According to vdW-DF2, the Cd_Ga defect (4-fold site) in Ga2Al4N3P3 in Cm (1 in 4) has a theoretical gap between filled and empty levels of 0.000 eV.